Computed values

r2SCAN+rVV10 run on SiH3(NEt2) adsorbed on Si(100)-(2×1), with one H on each dimer atom, non-dissociative adsorption, θ = 0.85 nm⁻² finished: shortest nonbonded Si···H distance between adsorbate Si and surface H = 3.03 angstrom, largest change in Si–H bond distance upon adsorption = 0.017 angstrom
r2SCAN+rVV10 run on SiH2I2 on Si0.5Ge0.5(100)-(2×1):H, one H on every dimer atom, non-dissociative adsorption, θ = 0.82 nm⁻² (remark: one random arrangement of the alloy) finished: shortest nonbonded Si···H distance between adsorbate Si and surface H = 2.74 angstrom, largest change in I–Si bond distance upon adsorption = 0.011 angstrom, largest change in Si–H bond distance upon adsorption = 0.004 angstrom
r2SCAN+rVV10 run on Si2H6 on θ-TaN(0001) carrying a complete NH overlayer in the lattice sites of the next N layer, non-dissociative adsorption, θ = 1.12 nm⁻² (remark: an idealized termination) finished: shortest nonbonded Si···H distance between adsorbate Si and surface H = 2.89 angstrom, maximum adsorption-induced Si–Si bond length change = 0.015 angstrom, largest change in Si–H bond distance upon adsorption = 0.002 angstrom